Computed values

At the PET-OMat-S (machine-learned potential) level, In4Ga3P3As4 (R3m) (remark: without LO-TO splitting) shows a top optical phonon of 340 cm-1.

According to PET-OMat-S (machine-learned potential), InN2Yb3 (P6_3/mmc, no. 194) (remark: doubtful: it relaxed to a cell whose proportions differ from the given one's by over 8%; without LO-TO splitting) has a top optical phonon of 480 cm-1.

At the EAM (force field) level, AlPt2Ti (P4/mmm, no. 123) ((001)-plane biaxial strain: -1%) (remark: doubtful: it relaxed to a cell whose proportions differ from the given one's by over 8%; without LO-TO splitting) shows a top optical phonon of 276 cm-1.

According to r2SCAN, a sheet of ZrSiTe (+1% uniaxial strain along a shortest lattice vector) (remark: without LO-TO splitting) has a top optical phonon of 339 cm-1.

According to r2SCAN+D3(BJ), CTe2 (Pbcn) (remark: without LO-TO splitting) has a top optical phonon of 1132 cm-1.

At the LDA level, Bi2LaY (P4/mmm, no. 123) (remark: without LO-TO splitting) shows a top optical phonon of 143 cm-1.

According to MACE-MPA-0 (machine-learned potential), Ba2OSrTl (P4/mmm, no. 123) (remark: without LO-TO splitting) has a top optical phonon of 189 cm-1.

At the MACE-MPA-0 (machine-learned potential) level, Co2SnZr2 (P4/mbm, no. 127) (remark: without LO-TO splitting) shows a top optical phonon of 198 cm-1.

According to PET-OMat-S (machine-learned potential), Cu2HgSiSSe3 (Cm) (remark: without LO-TO splitting) has a top optical phonon of 443 cm-1.

According to PBEsol, MoPd3Si2 (P4/mmm, no. 123) (remark: without LO-TO splitting) has a top optical phonon of 312 cm-1.

At the PET-OMat-S (machine-learned potential) level, Sb2MoO6 (Aea2) (remark: without LO-TO splitting) shows a top optical phonon of 883 cm-1.

At the PET-OMat-S (machine-learned potential) level, Br5In2K3 (I4/mmm, no. 139) (remark: without LO-TO splitting) shows a top optical phonon of 127 cm-1.